{"compound": "4H-SiC", "system": "V_Si-V_C pair, most stable geometry for each charge state", "method": "r²SCAN", "remark": "the spin is unsure; not checked against measurements", "relaxation volume in charge state 0 [Å^3]": -1.0, "strain derivative of the formation energy in charge state 0 under tensile biaxial strain in the (001) plane [meV/%]": 3, "lowest slope of formation energy vs. tensile strain among defect orientations, uniaxial stress along [100], charge 0 [meV/%]": -24, "strain sensitivity of the defect formation energy under [100] uniaxial tensile stress, signed maximum over orientations (q = 0) [meV/%]": 52}
{"compound": "theta-Al2O3", "system": "Si_Al-Mg_Al pair, most stable geometry for each charge state", "method": "HSEsol", "remark": "the pair may not be bound; not checked against measurements", "relaxation volume in charge state -2 with the Fermi level at the valence band maximum [Å^3]": 9.5, "relaxation volume of the defect with charge -2, electron chemical potential at the CBM [Å^3]": -4.9, "strain derivative of the defect formation energy, dE_f/dε, for biaxial tension in the (001) plane, q = -2, EF at the VBM [meV/%]": -93, "linear coefficient of E_f(ε) for uniaxial stress in the [100] direction, ε > 0 in tension, charge state -2, εF at the VBM [meV/%]": -73}
{"compound": "zincite (ZnO)", "system": "N_O-Ga_Zn pair, most stable geometry for each charge state", "method": "DD-r2SCAN", "remark": "not checked against measurements", "relaxation volume in charge state 0 [Å^3]": -0.3, "strain derivative of the formation energy in charge state 0 under tensile biaxial strain in the (001) plane [meV/%]": 6, "lowest slope of formation energy vs. tensile strain among defect orientations, uniaxial stress along [100], charge 0 [meV/%]": 1, "strain sensitivity of the defect formation energy under [100] uniaxial tensile stress, signed maximum over orientations (q = 0) [meV/%]": 3}
{"compound": "zinc-blende InP", "space_group": "F-43m", "system": "Ru on In's site, in its lowest form at each charge", "method": "r²SCAN", "remark": "the spin is unsure", "relaxation volume in charge state -1 with the Fermi level at the valence band maximum [Å^3]": -15.7, "relaxation volume of the defect with charge -1, electron chemical potential at the CBM [Å^3]": -29.4, "strain derivative of the defect formation energy, dE_f/dε, for biaxial tension in the (001) plane, q = -1, EF at the VBM [meV/%]": 61, "strain derivative of the defect formation energy for uniaxial stress along [110] (tensile strain positive), charge state -1, EF at the VBM, minimum over defect orientations [meV/%]": 11, "formation energy change per unit tensile strain under [110] uniaxial stress, highest value over orientations, q = -1, EF at the valence band maximum [meV/%]": 49}
{"compound": "α-quartz SiO2", "space_group": "P3221", "system": "C on O's site next to interstitial K, in its lowest form at each charge", "method": "DD-r2SCAN", "remark": "not checked against measurements", "relaxation volume in charge state -1 with the Fermi level at the valence band maximum [Å^3]": 30.1, "relaxation volume of the defect with charge -1, electron chemical potential at the CBM [Å^3]": 9.5, "strain derivative of the defect formation energy, dE_f/dε, for biaxial tension in the (001) plane, q = -1, EF at the VBM [meV/%]": -134, "strain derivative of the defect formation energy for uniaxial stress along [100] (tensile strain positive), charge state -1, EF at the VBM, minimum over defect orientations [meV/%]": -83, "formation energy change per unit tensile strain under [100] uniaxial stress, highest value over orientations, q = -1, EF at the valence band maximum [meV/%]": -20}
{"compound": "wurtzite GaN", "space_group": "P63mc, No. 186", "system": "F_i-In_Ga pair, most stable geometry for each charge state", "method": "r²SCAN", "remark": "not checked against measurements", "relaxation volume in charge state -1 with the Fermi level at the valence band maximum [Å^3]": 15.1, "relaxation volume of the defect with charge -1, electron chemical potential at the CBM [Å^3]": 9.4, "strain derivative of the defect formation energy, dE_f/dε, for biaxial tension in the (001) plane, q = -1, EF at the VBM [meV/%]": -268, "strain derivative of the defect formation energy for uniaxial stress along [100] (tensile strain positive), charge state -1, EF at the VBM, minimum over defect orientations [meV/%]": -98, "formation energy change per unit tensile strain under [100] uniaxial stress, highest value over orientations, q = -1, EF at the valence band maximum [meV/%]": -87}
{"compound": "ZrN", "space_group": "Fm-3m, No. 225", "system": "Br bound to the Zr vacancy, Br with 6 N and 4 Zr neighbors", "method": "r²SCAN", "remark": "rough, from a coarse k-mesh", "defect relaxation volume [Å^3]": 10.5}
{"compound": "α-BeO", "system": "point defect Ca_i, minimum-energy geometry along the jump path", "method": "HSE", "remark": "depends on the cell's size; not checked against measurements", "relaxation volume in charge state +2 with the Fermi level at the valence band maximum [Å^3]": 23.4, "relaxation volume of the defect with charge +2, electron chemical potential at the CBM [Å^3]": 39.4}
{"compound": "monoclinic ZrO2", "system": "Mg_Zr-Mg_Zr pair, most stable geometry for each charge state", "method": "DD-r2SCAN", "remark": "not checked against measurements", "relaxation volume in charge state -2 with the Fermi level at the valence band maximum [Å^3]": 1.0, "relaxation volume of the defect with charge -2, electron chemical potential at the CBM [Å^3]": 0.4, "strain derivative of the defect formation energy, dE_f/dε, for biaxial tension in the (001) plane, q = -2, EF at the VBM [meV/%]": -12, "linear coefficient of E_f(ε) for uniaxial stress in the [100] direction, ε > 0 in tension, charge state -2, εF at the VBM [meV/%]": -103}
{"compound": "rhombohedral AlLaO3", "system": "point defect Fe_Al, most stable geometry for each charge state", "method": "DD-r2SCAN", "remark": "rough, as the host's stress is far from linear; the spin is unsure; not checked against measurements", "relaxation volume in charge state +1 with the Fermi level at the valence band maximum [Å^3]": -0.1, "relaxation volume of the defect with charge +1, electron chemical potential at the CBM [Å^3]": -1.4}
{"compound": "C", "space_group": "Fd-3m, No. 227", "system": "C_i at the 90° Shockley partial, Burgers vector 1/6⟨112⟩, line along ⟨110⟩, glide plane (111), core structure: glide set, with the double-period reconstruction, one defect per 10.1 Å of line", "method": "r²SCAN", "ΔV_rel (bulk, q = 0) [Å^3]": 10.9}
{"compound": "diamond-cubic Ge", "system": "Li_i-B_Ge pair, most stable geometry for each charge state", "method": "DD-r2SCAN", "relaxation volume in charge state 0 [Å^3]": -14.2, "strain derivative of the formation energy in charge state 0 under tensile biaxial strain in the (001) plane [meV/%]": 85, "lowest slope of formation energy vs. tensile strain among defect orientations, uniaxial stress along [110], charge 0 [meV/%]": 37, "strain sensitivity of the defect formation energy under [110] uniaxial tensile stress, signed maximum over orientations (q = 0) [meV/%]": 47}
{"compound": "cubic Y2O3", "system": "V_O-Ca_Y pair, most stable geometry for each charge state", "method": "r²SCAN", "remark": "not checked against measurements", "relaxation volume in charge state -1 with the Fermi level at the valence band maximum [Å^3]": 4.2, "relaxation volume of the defect with charge -1, electron chemical potential at the CBM [Å^3]": -0.1, "min. slope of formation energy vs. (001) biaxial tensile strain across orientational variants of the defect, q = -1, EF = VBM [meV/%]": -47, "upper bound over defect orientations of the formation energy change per unit tensile biaxial strain in the (001) plane, charge -1, Fermi level at VBM [meV/%]": -32, "strain derivative of the defect formation energy for uniaxial stress along [110] (tensile strain positive), charge state -1, EF at the VBM, minimum over defect orientations [meV/%]": -30, "formation energy change per unit tensile strain under [110] uniaxial stress, highest value over orientations, q = -1, EF at the valence band maximum [meV/%]": -2}
{"compound": "zinc-blende GaAs", "space_group": "F-43m", "system": "Ga on As's site next to interstitial H, in its lowest form at each charge", "method": "r²SCAN", "relaxation volume in charge state -1 with the Fermi level at the valence band maximum [Å^3]": 11.0, "relaxation volume of the defect with charge -1, electron chemical potential at the CBM [Å^3]": -6.8, "min. slope of formation energy vs. (001) biaxial tensile strain across orientational variants of the defect, q = -1, EF = VBM [meV/%]": -61, "upper bound over defect orientations of the formation energy change per unit tensile biaxial strain in the (001) plane, charge -1, Fermi level at VBM [meV/%]": -55, "strain derivative of the defect formation energy for uniaxial stress along [110] (tensile strain positive), charge state -1, EF at the VBM, minimum over defect orientations [meV/%]": -32, "formation energy change per unit tensile strain under [110] uniaxial stress, highest value over orientations, q = -1, EF at the valence band maximum [meV/%]": -23}
{"compound": "2H-AlN", "system": "Zr_Al-Mg_Al pair, most stable geometry for each charge state", "method": "DD-r2SCAN", "remark": "not checked against measurements", "relaxation volume in charge state +1 with the Fermi level at the valence band maximum [Å^3]": 13.6, "relaxation volume of the defect with charge +1, electron chemical potential at the CBM [Å^3]": 20.7, "strain derivative of the defect formation energy, dE_f/dε, for biaxial tension in the (001) plane, q = +1, EF at the VBM [meV/%]": -301, "strain derivative of the defect formation energy for uniaxial stress along [100] (tensile strain positive), charge state +1, EF at the VBM, minimum over defect orientations [meV/%]": -109, "formation energy change per unit tensile strain under [100] uniaxial stress, highest value over orientations, q = +1, EF at the valence band maximum [meV/%]": -106}
{"compound": "hexagonal La2O3", "space_group": "P-3m1", "system": "Hf on La's site next to N on O's site, in its lowest form at each charge", "method": "r²SCAN", "remark": "not checked against measurements", "relaxation volume in charge state 0 [Å^3]": -2.9, "strain derivative of the formation energy in charge state 0 under tensile biaxial strain in the (001) plane [meV/%]": 89, "dE_f/dε (uniaxial stress ∥ [100], tensile ε > 0, q = 0) [meV/%]": 17}